Simulation summary

r2SCAN+U run on Co(VO)2(PO4)2 (space group P21/c) finished: root-mean-square displacement of Co along one axis at 0 K = 0.041 Å, root-mean-square displacement of V along one axis at 0 K = 0.037 Å, root-mean-square displacement of P along one axis at 0 K = 0.038 Å, root-mean-square displacement of O along one axis at 0 K = 0.058 Å
r²SCAN run on Ca4Ta2O9 (space group P21/c) finished: root-mean-square displacement of Ca along one axis at 0 K = 0.048 Å, root-mean-square displacement of Ta along one axis at 0 K = 0.027 Å, root-mean-square displacement of O along one axis at 0 K = 0.057 Å
r2SCAN+U run on NiSb2O6 (space group P42/mnm) finished: root-mean-square displacement of Ni along one axis at 0 K = 0.037 Å, root-mean-square displacement of Sb along one axis at 0 K = 0.028 Å, root-mean-square displacement of O along one axis at 0 K = 0.053 Å
r2SCAN+rVV10 run on Bi6MnSe10 (space group R-3m) finished: root-mean-square displacement of Bi along one axis at 0 K = 0.037 Å, root-mean-square displacement of Mn along one axis at 0 K = 0.053 Å, root-mean-square displacement of Se along one axis at 0 K = 0.045 Å
r2SCAN+U run on Mn2V3O8 (space group C2/m) finished: root-mean-square displacement of Mn along one axis at 0 K = 0.045 Å, root-mean-square displacement of V along one axis at 0 K = 0.040 Å, root-mean-square displacement of O along one axis at 0 K = 0.055 Å
r2SCAN+rVV10 run on Ge5F12 (space group P21/c) finished: root-mean-square displacement of Ge along one axis at 0 K = 0.049 Å, root-mean-square displacement of F along one axis at 0 K = 0.071 Å
r²SCAN run on CaNb4O11 (space group P6322) finished: root-mean-square displacement of Ca along one axis at 0 K = 0.052 Å, root-mean-square displacement of Nb along one axis at 0 K = 0.035 Å, root-mean-square displacement of O along one axis at 0 K = 0.058 Å
r²SCAN run on Na3Ca2TaO6 (space group Fddd) finished: root-mean-square displacement of Na along one axis at 0 K = 0.064 Å, root-mean-square displacement of Ca along one axis at 0 K = 0.044 Å, root-mean-square displacement of Ta along one axis at 0 K = 0.027 Å, root-mean-square displacement of O along one axis at 0 K = 0.054 Å